DFT results

Q: What does r2SCAN meta-GGA give for Zn6SeTe5 [Pmm2]?
A: The calculated smallest direct gap is 1.567 eV.